DFT results

Pt5Zn (P4/mmm) | PET-OMat-S (machine-learned potential) | polycrystalline shear modulus in the Voigt-Reuss-Hill approximation 56.04 GPa | Hill Young's modulus EH 154.8 GPa | single-crystal elastic constant C11 326.4 GPa | single-crystal elastic constant C12 134.9 GPa | single-crystal elastic constant C13 195.5 GPa | single-crystal elastic constant C33 258.7 GPa
MgIn2Se4 (I-4) | r2SCAN+D3(BJ) | E − E(R-3m) 6.46 meV/atom
trigonal BaSi2 (P-3m1), -0.75% biaxial strain in the (11-20) plane | GGA-PBEsol | electronic density of states near the Fermi level (within about 0.2 eV) 0.370 states/eV per atom | average band velocity magnitude at EF 5.932 10⁵ m/s | ΔE vs. the undeformed cell 1.032 meV/atom | mean in-plane stress σ∥ (positive = tensile) -0.844 GPa
MgPtNiIn (F-43m), -1% uniaxial strain along [111] | vdW-DF3-opt2 | volume 15.6 Å³/atom